DFT results

Compound & Case & Theory & Remark & Quadrupole coupling C_Q of ¹⁷O [MHz] & Field-gradient asymmetry η \\
\hline
amorphous In-Zn oxide (In:Zn = 2:1) & O atom (bonded to 1 In and 3 Zn at 1.94 to 2.30 Å), defect-free, quenched sample 5 & r2SCAN & such values missed their lab check; a learned potential made the glass & -2.04 & 0.55 \\